Computed values

Task: estimate the SOGGA result for trigonal Pt3Ag2 (#164).
Answer: density of states within about 0.2 eV of the Fermi level 0.870 states/eV per atom